DFT results

Y2Pt2In(100) surface (space group P4/mbm), In-terminated, with Pt beneath by r²SCAN => work function 4.12 eV
Ni9AlB8(111) surface (space group Cmcm), terminated by Ni (out of Ni3B2), with Ni beneath by r²SCAN => work function 5.03 eV
D019 MoCo3 (space group P63/mmc), (10-11) surface, ending in 2 Co over MoCo by r²SCAN => work function 4.62 eV
LaCoC2(001) surface (space group Cc), Co-terminated, with C beneath by r²SCAN => work function 4.34 eV
MgNbPd6 (space group P4/mmm), (001) surface, ending in 2 Pd over NbPd by r²SCAN => work function 4.37 eV
YAg2Zn3(10-10) surface (space group P6/mmm), YZn-terminated, with Ag beneath by r²SCAN => work function 3.35 eV
Y3Au2Al(100) surface (space group P4/mmm), terminated by 3 Y, with Au2Al beneath by r²SCAN => work function 3.34 eV
Zr2Ir6B(100) surface (space group Fm-3m), Zr2Ir2-terminated, with Ir4B beneath by r²SCAN => work function 4.61 eV
La3Al11 (space group Immm), (100) surface, ending in La3Al11 over La3Al11 by r²SCAN => work function 3.77 eV
TiNiGa(11-20) surface (space group P-62m), terminated by 2 Ni (out of 3 Ni), with Ti beneath by r²SCAN => work function 4.61 eV
ordered W0.75Mo0.25(101) surface (space group Immm), W-terminated, with W and Mo beneath by r²SCAN => work function 4.04 eV
Ca3BiO6(11-20) surface (space group R-3), O-terminated, with 2 Ca beneath by r²SCAN => work function 5.05 eV
ordered Sr1.5Ca1.5Au2(010) surface (space group Amm2), Au-terminated, with 2 Ca beneath by r²SCAN => work function 3.01 eV
TaNb2Mo3(001) surface (space group P4/mmm), terminated by a half-occupied layer of Nb, with Mo and Nb beneath by r²SCAN => work function 3.51 eV
HfFeGa5 (space group P4/mmm), (001) surface, ending in HfGa over 2 Ga by r²SCAN => work function 4.16 eV
Mg2Ni3Rh (space group R-3m), (0001) surface, ending in Mg over Rh by r²SCAN => work function 4.15 eV